1. OH-terminated amorphous SiO2 (4.1 OH nm⁻²), band of the O-H stretch of hydrogen-bonded OH bonded to Hf and Si (one mode per cell) at the reacting site before the step O-H* + O-Hf(OH)3* → (O)2Hf(OH)2* + H2O (earlier: HfCl4 binds at O-H and loses Cl as HCl, then H2O replaces the grafted group's Cl with OH, releasing HCl (three times)), 1.5 nm² cell: DFT-PBEsol (remark: such values missed their lab check in r2SCAN+rVV10; one small patch, and a learned potential made the glass) ω_harm 3289 cm-1
2. SH/H-terminated Ge(100)-(2×1) (one of each per dimer, all SH on the same side of the dimer row), band of the bend of SH bonded to Ge (mixed with the rock of CH3 bonded to Si; one mode per cell) at the reacting site after the step S-H* + SiMe3(NMe2) → S-SiMe3* + HNMe2, 1.3 nm² cell: rev-vdW-DF2 (remark: the product may have lower forms) ω_harm 742 cm-1